Computed values

We ran DFT (r2SCAN) on AuCo₂Te₄ [Fd3̄m] and found that its asymmetry parameter η of the Te EFG tensor is 0.00.